Computed values

Within DFT-r2SCAN, SnSc$_{2}$O$_{2}$ (I4/mmm) is found to have an E$_{f}$ of -2.69 eV atom⁻¹. the AlMn$_{2}$Cr(110) surface (P4/mmm) (slab thickness = 8.0 Å) was studied in DFT-r2SCAN (remark: doubtful), where its DOS near E$_{F}$ (about ±0.2 eV) equals 0.657 states/eV per atom, its spin polarization near E$_{F}$ equals -23.54 % and its largest on-site spin moment equals 3.109 μ_B. Ga$_{2}$SiSe (I$\bar{4}$2d) was studied in PET-OMAD-S (machine-learned potential), where its VRH shear modulus G equals 32.07 GPa, its Hill-averaged Young's modulus equals 81.50 GPa, its elastic constant C$_{11}$ equals 87.54 GPa, its elastic constant C$_{12}$ equals 46.83 GPa, its elastic constant C$_{13}$ equals 43.07 GPa and its elastic constant C$_{33}$ equals 91.80 GPa. Within r2SCAN+SOC, the Al$_{2}$AgMn(110) surface (P4/mmm) (slab thickness = 3.9 Å) is found to have a γ$_{surf}$ of 1.35 J/m2. A sheet of Pt2SSe2Te (P21) (1 layer) was studied in rev-vdW-DF2, where its directional harmonic mean hole mass ⟨1/m$_{h}$*⟩⁻¹ equals 0.707 mₑ. Tl substituting for Al (site 2 of 2) in Sc12InAl3 (P4/mmm) (1 in 6) was studied in DFT-r2SCAN, where its energy of substitution equals 0.12 eV. the GaAg$_{2}$BS$_{4}$(100) surface (I$\bar{4}$) (slab thickness = 8.2 Å) was studied in DFT-PBEsol, where its γ$_{surf}$ equals 0.69 J/m2. An ultrathin sheet of SnO$_{2}$ (P$\bar{3}$m1) (3-layer-thick film) was studied in r2SCAN+D3(BJ), where its mean NN distance equals 2.094 Å, its thickness between the outermost atoms equals 11.13 Å and its average spacing between adjacent layers equals 4.572 Å.